Computed values

Crystal; Space group; System; Functional; Result
K3H2F; #71; at a pressure of 1.5 GPa; r²SCAN; "lattice parameter a 3.817 Å; b lattice parameter 5.387 Å; c-axis length 11.47 Å; density 1.948 g/cm^3; average distance from each atom to its closest neighbor 2.670 Å; minimum first-shell coordination distance d_min of K 2.645 Å"
V4CN3; #25; -; LAK; V/N 8.9 Å^3/atom